DFT results

With DFT-PBE, we obtain for a substitutional arsenic impurity at the silicon site (AsSi) (next to 1 Pd, 3 Pt and 5 Ti) in orthorhombic Ti2PtPdSi2 (Pmn21, #31) (1 in 8) a substitution energy E_sub of 0.7 eV.
Calculations on orthorhombic Si2CGe (Pmn21, #31) with DFT-PBE yield an electronic density of states near the Fermi level (within about 0.4 eV) of 0.175 states/eV per atom.
Calculations on gamma-SnF2 (P41212, #92) with DFT-PBEsol yield a ΔE_f of -2.3 eV per atom. Experimentally, SnF2 (monoclinic, C2/c) has a formation enthalpy of -649 kJ/mol.
With DFT-PBEsol, we obtain for the (010) facet of orthorhombic ZrNb2CN2 (Immm, #71) (6.7 Å film) (remark: doubtful: the k-mesh, or the interpolation on it, may be too coarse) an electronic density of states near the Fermi level (within about 0.2 eV) of 0.373 states/eV per atom.